Calculated properties

monoclinic Hf₂NiP in P2₁/m
functional: GGA-PBEsol
minimum interatomic distance: 2.271 Å